| Crystal | Symmetry | Functional | Offset of the lowest direct gap above the band gap calculated with DD-RSH-CAM [eV] |
|---|---|---|---|
| Cs2GeSe3 | C2/m | DD-RSH-CAM with spin-orbit coupling | 0.10 |
| CuPt-ordered InGaP2 | R3m | DD-RSH-CAM with spin-orbit coupling | 0.00 |
| Mg3Te2Se | Cc | DD-RSH-CAM with spin-orbit coupling | 0.00 |
| Ti3Mg2O8 | P31c | DD-RSH-CAM | 0.14 |
| Ca6N3I2Br | P-3m1 | DD-RSH-CAM with spin-orbit coupling | 0.00 |
| Zn2TeSe | P-4m2 | DD-RSH-CAM with spin-orbit coupling | 0.00 |
| AlTlF4 | P4/mmm | DD-RSH-CAM with spin-orbit coupling | 0.09 |
| rutile TiO2 | - | DD-RSH-CAM | 0.00 |
| CaSiTeO6 | P312 | DD-RSH-CAM with spin-orbit coupling | 0.18 |
| SnMgO3 | R3c | DD-RSH-CAM with spin-orbit coupling | 0.10 |
| InGeO3 | P-31m | DD-RSH-CAM with spin-orbit coupling | 0.07 |
| BeY2O4 | Pnma | DD-RSH-CAM with spin-orbit coupling | 0.00 |
| CdSiAsP | I212121 | DD-RSH-CAM with spin-orbit coupling | 0.00 |
| Mg3MoN4 | Pmn21 | DD-RSH-CAM with spin-orbit coupling | 0.06 |
| SrSiO3 | Pm-3m | DD-RSH-CAM with spin-orbit coupling | 0.61 |
| ZnAg2SiTe4 | I-4 | DD-RSH-CAM with spin-orbit coupling | 0.00 |